Simulation summary

We ran rev-vdW-DF2 on substitutional N at a site 5.2 Å below the Mo(111) surface (nitrogen relaxes away from the ideal site) and found that its N height above the topmost atoms of the clean surface is -4.45 Å, its off-site displacement of N is 1.42 Å, its distance between N and the closest Mo atom is 2.05 Å, its Bader charge on N is -1.32 e and its max. host atom displacement is 0.31 Å.
We ran optB88-vdW//rev-vdW-DF2 on the reaction Al(Me-amd)(C2H5)* → Al(C2H5)* + Me-amd* on Al/Rh-terminated RhAl(110) (Me-amd: N,N'-dimethylacetamidinate) (remark: this method puts whole depositions too far uphill) and found that its ΔE of reaction with adsorbates at infinite separation is 0.30 eV.
We ran rev-vdW-DF2 on adsorbed CH3CH2CH2 on Al/Ni-terminated NiAl(110) (remark: this method missed its lab check) and found that its formation energy relative to CH4(g) and H2(g) is 2.06 eV.
When the reaction La-O + NH3 → La-NH2 + H-O of one molecule with one La-O bond in non-crystalline LaAlO3 (lowest value found among bonds of this type) is calculated with rev-vdW-DF2 on r2SCAN+rVV10 geometries (remark: barely checked against measurements; a learned potential made the glass; probably about 0.2 eV too low, to judge by coupled cluster on molecules; the search is unsure in glasses with a metal; the attacked bond doesn't fully break), the energy of the activated complex relative to the free gas and the bare glass is -0.26 eV.